rVV10 gives a neutral Ta-site vacancy (V$_{\mathrm{Ta}}$) in S$_{4}$Se$_{2}$Sn$_{2}$Ta (P-3m1) (36-atom supercell, referenced to the pure elements) a defect formation energy of 2.79 eV.
DFT-r2SCAN gives BeN$_{2}$OSr$_{3}$(110) surface (P4/mmm) (thickness t = 13.2 Å) an ionization potential of 2.89 eV.
DFT-PBEsol predicts that a neutral Mo-site vacancy (v$_{\mathrm{Mo}}$) in MoV$_{4}$Zr (F-43m) (supercell size: 24 atoms) has a density of states within about 0.4 eV of the Fermi energy of 1.353 states/eV per atom.
DFT-r2SCAN gives an In-for-Ga substitution (In$_{\mathrm{Ga}}$) (site 2 of 6) in AsGa$_{3}$P$_{2}$ (P3m1) (site fraction 1/24) a lattice constant a of 3.906 Å, a length of lattice vector c of 19.33 Å, a mean dopant–neighbour distance over the 4 closest atoms of 2.525 Å and a change in cell volume per atom of 1.045 %.
DFT-r2SCAN gives Heusler Co$_{2}$FeGa a density of states within about 0.4 eV of the Fermi energy of 0.424 states/eV per atom, a DOS spin polarization near E$_{F}$ of -14.79 % and a maximum spin magnetic moment on a single atom of 2.902 Bohr magnetons.
MACE-MPA-0 (machine-learned potential) gives a Ga-for-Cd substitution (Ga$_{\mathrm{Cd}}$) in As$_{3}$Cd$_{2}$CsMg$_{2}$ (Pmmm) (site fraction 1/8) an energy of substitution of 0.15 eV.
DFT-PBEsol gives a Ti-for-Sb substitution (Ti$_{\mathrm{Sb}}$) (6-fold site) in Sb$_{4}$Te$_{3}$ (R-3m) (site fraction 1/16) (remark: doubtful: the moment doesn't fit the electron count, so bands are partly filled on this k-mesh) a total spin magnetic moment of the cell of 0.856 Bohr magnetons and a maximum spin magnetic moment on a single atom of 0.698 Bohr magnetons.
DFT-HSE06 gives NaScAsPO7 (P1) a crystallographic density D$_{x}$ of 3.455 g cm⁻³, an average distance from each atom to its closest neighbor of 1.697 Å, a lattice constant a of 4.725 Å, a b of 5.484 Å, a length of lattice vector c of 5.565 Å and a mean separation ⟨d⟩ between arsenic and its 4 closest neighbors of 1.689 Å.
DFT (LDA) predicts that a neutral Mg-site vacancy (V$_{\mathrm{Mg}}$) (next to 5 Mg, 8 Ni and 1 Sc) in Mg$_{3}$Ni$_{4}$Sc (P4/mmm) (32-atom supercell, referenced to the pure elements) (remark: doubtful: it includes the strain energy of another functional's geometry) has a defect formation energy of 2.96 eV.
PET-MAD-S 1.6 (machine-learned potential) predicts that Ag$_{2}$GeHgSeTe$_{3}$ (Cm) has a ΔE$_{f}$ of -0.15 eV per atom.
vdW-DF2 gives the (110) surface of Sr2Ca2In2N (I41/amd) (9.1 Å film) a calculated E$_{g}$ of 0.00 eV.
MS0 predicts that ordered In$_{0.6}$Al$_{0.4}$P(100) surface (C2) (thickness t = 4.5 Å) has a CBM depth below vacuum of 4.48 eV.